First-principles data

At the PBE0-D3(BJ)//ωB97X-D3(BJ) level, the gas-phase dissociative ionization e⁻ + SiF3(O2CH) → SiF2(O2CH)⁺ + F + 2 e⁻ (remark: not checked against measurements) shows a thermochemical onset at 0 K of 13.86 eV. At the LAK on r2SCAN geometries level, an O atom (bonded to 1 In, 1 Ga and 1 Zn; 3.16 Å from the defect) at an O vacancy (charge +2; the missing O was bonded to 2 Ga and 2 Zn; nearest metals Ga at 2.1 Å, Zn at 2.2 Å, Zn at 2.3 Å, Ga at 2.3 Å and In at 3.4 Å) in amorphous InGaZnO4 (cooled at 3 K/ps) (remark: such values missed their lab check; a learned potential made the glass) shows a NQCC C_Q for ¹⁷O of 4.60 MHz. According to HSE06-D3(BJ) on r2SCAN+rVV10 geometries, an antiparallel bilayer of MgCl2 on H-MoTe2 in AbA CbA stacking (registry given bottom first, anions in caps, strained to a shared lattice constant a) (remark: not checked against measurements; sensitive to the layer spacing, which this method didn't relax) has a total energy relative to the AbA BaC configuration of 7.80 meV per unit cell. According to LC-ωPBE-D3(BJ)/SMD//B3LYP-D4 with no outer waters, the aqueous conversion of [Si(C3H2O4)(C3H3O4)(OH)(H2O)2] (octahedral, singlet, ligand bound by 3 carboxyl O, protonated at carboxyl O) to [Si(C3H2O4)2(H2O)2] (octahedral, singlet, ligand bound by 4 carboxyl O) (balanced by liquid water; ligand, in any protonation state: malonate) (remark: not checked against measurements) has a standard ΔG at 25 °C of -11.7 kJ/mol. At the r2SCAN meta-GGA level, an O atom (bonded to 3 Ga; 3.26 Å from the defect) at interstitial H (charge +1; as a hydroxyl; nearest metals Ga at 2.4 Å, Ga at 2.5 Å, Ga at 2.6 Å, Ga at 2.7 Å and Ga at 3.2 Å) in amorphous Ga₂O₃ (a-Ga₂O₃) (remark: not checked against measurements; a learned potential made the glass; without the cell's charged background, about 0.2 eV higher per unit of positive charge; with the core hole its sign may differ) shows an O 1s XPS binding energy shift (initial-state approximation) referenced to the mean of all O sites in the defect-free film of 0.28 eV and an initial-state O 1s core-level shift (CLS) from the same atom's binding energy in the pristine structure of 0.19 eV. At the r2SCAN meta-GGA level, titanium-doped tetragonal-phase Hf₀.₅Zr₀.₅O₂ (P42/nmc), doping level 6.25% of cation sites (lattice-matched to the polar phase's (111) plane under +3% biaxial strain, own minimum-energy orientation, cation disorder from a single Hf₁₅Zr₁₅Ti₂O₆₄ SQS) (remark: the same calculation in r2SCAN+rVV10 missed its lab check; the tetragonal cell is distorted, and is tetragonal only on average) shows a one third of the trace of the static dielectric tensor at fixed strain of 45.2, a static permittivity normal to the film at fixed strain, with its fourfold axis at about 55° to the film's normal of 29.2, a lowest principal static dielectric constant at constant strain of 17.7, a middle principal static relative permittivity at fixed strain of 30.6 and a maximum principal value of the clamped static dielectric tensor (constant strain) of 87.3. At the RPBE + transition-state theory with r2SCAN vibrations level, pentamolybdenum trisilicide (I4/mcm) (0.2 atomic percent excess molybdenum) (remark: the same calculation in r2SCAN missed its lab check on diffusion in compounds; a lower path may exist) shows an activation energy for net-transport (non-tracer) diffusion of Mo in the basal plane at 300 °C of 4.70 eV, a common logarithm of the basal-plane net-transport diffusivity (not the tracer value) of molybdenum in cm²/s at 100 °C of -64.6, a common logarithm of the basal-plane net-transport diffusivity (not the tracer value) of molybdenum in cm²/s at 300 °C of -43.0 and a common logarithm of the basal-plane net-transport diffusivity (not the tracer value) of molybdenum in cm²/s at 400 °C of -36.8. At the r2SCAN+rVV10 level, the band of the bend of OH bonded to two Zr (the lower in wavenumber of 2 such; 3 modes per cell) on hydroxyl-terminated monoclinic ZrO₂(1̄11) with 2.3 terminal and 2.3 bridged OH per nm² plus 2.3 coadsorbed H₂O per nm² (supercell cross-section 1.3 nm²) (remark: such values missed their lab check in r2SCAN+rVV10) shows a harmonic freq. (intensity-weighted avg.) of 753 cm-1 and a harmonic frequency with H replaced by D of 563 cm-1. According to optB88-vdW//r2SCAN+rVV10, the reaction [S]* + Ru(EtCp)2 → EtCp* + [S]Ru(EtCp)* (Ru(EtCp)2 = bis(ethylcyclopentadienyl)ruthenium) at a full inhibitor layer of butanethiol (bound by BuSH → C4H9* + S* + ½ H2; 2.7 per nm²) on clean tungsten (110) surface (simulation cell cross-section 1.48 nm²) (remark: not checked against measurements; a product has no bond to the surface, and might desorb) has a reaction energy from the separated reactants to the adsorbed products of 1.13 eV. At the non-spin-polarized r2SCAN+rVV10//rev-vdW-DF2 in VASP level, the reaction RhO(EtCp)* → Rh(EtCp)* + O* on Rh(211) (remark: the same calculation in rev-vdW-DF2 missed its lab check; these minima needn't be the lowest) shows a forward barrier height from the neighbouring reactant-side minimum to the transition state of 0.081 eV and a reverse activation energy relative to the adjacent product-side local minimum of 0.141 eV. At the DFT (PBEsol) level, Al,Y-codoped m-ZrO₂ (P21/c), 6.25% Al and 6.25% Y per cation site, compensating V_O on 3.12% of O sites (stress-free, Zr₂₈Al₂Y₂O₆₂ SQS supercell, one configuration) (remark: not checked against measurements) shows a calculated band gap (counting any defect levels) of 3.5 eV. According to HSE06 hybrid DFT, the O–O complex (O_N–Oᵢ) in β-silicon nitride (P6₃/m) (charge 0, spin 1/2, on the N site with 3 Si at a mean 1.73 Å, about Cs symmetry, nucleus: Si with 4 N at 1.73 to 1.77 Å, 2.49 Å from the atom with the most spin) (remark: the isotropic part lacks core polarization) has an eigenvalue of A(²⁹Si) closest to zero of -2.00 MHz, a ²⁹Si principal hyperfine coupling constant (intermediate in magnitude) of -2.04 MHz and a largest-magnitude principal value of the ²⁹Si hyperfine tensor of -3.76 MHz. According to transition-state theory with Eckart tunneling on PW6B95-D3(BJ)//ωB97X-D3(BJ), the gas-phase reaction WCl5 + Si(OH)(OSiH3)3 → W(OSi(OSiH3)3)Cl4 + HCl (second reactant: a molecular model of a lone silanol; surface modeled: silica) (remark: not checked against measurements; overstated, as the saddle lies below the reactants; strong spin-orbit coupling is left out) has a log10 k at 100 °C (high-pressure limit, k in cm³ molecule⁻¹ s⁻¹) of -14.5, a log10 k at 200 °C (high-pressure limit, k in cm³ molecule⁻¹ s⁻¹) of -15.0, a log10 k at 300 °C (high-pressure limit, k in cm³ molecule⁻¹ s⁻¹) of -15.3 and a log10 k at 400 °C (high-pressure limit, k in cm³ molecule⁻¹ s⁻¹) of -15.4. At the rev-vdW-DF2//r2SCAN+rVV10 level, the etch step (*Si)2(*SiH)SiH + CF2(g) → (*Si)2SiH-CF2-*SiH (CF2 inserting into the Si-Si dimer bond) on Si(100)-(2×1), with one H on each dimer atom (1.18 nm² cell) (remark: r2SCAN+rVV10 missed its lab check on barriers) shows a ΔE‡ relative to the adsorbed state of 0.38 eV, a relative energy of the transition state, with the separated reactants as zero of 0.24 eV, an activation energy of the reverse reaction of 2.64 eV and an Ea,overall (largest rise from any state to a later one) of 0.38 eV. At the DD-RSH-CAM level, Ti incorporated on the Y sublattice (Ti_Y) in YAl₃N₄ (Cm) (alloy with an ordered atomic arrangement) (remark: this method missed its lab check on levels) shows a zero-phonon line for hole capture in charge state 0 of 3.63 eV, a Franck-Condon shift dFC for capture of a hole by a center of charge 0 of 0.92 eV, a mean phonon energy Eph for capture of a hole by the 0 charge state of 87 meV, a Huang–Rhys factor (lower bound) for hole capture in the 0 charge state of 10.6, a classical activation barrier to radiationless hole capture at a centre of charge 0 of 1.99 eV and a free-to-bound emission peak (radiative hole capture, initial q = 0) of 2.71 eV. At the harmonic transition-state theory on RPBE//rev-vdW-DF2 level, hydrogen transfer from HCHO* to the Sc/Si-terminated ScSi(010) surface (c < a < b axis convention) to give HCO* and H* (remark: the program warned about an electronic state) shows a lg(k_rev/s⁻¹) at 300 °C, site-normalised, unit coverages of 7.2.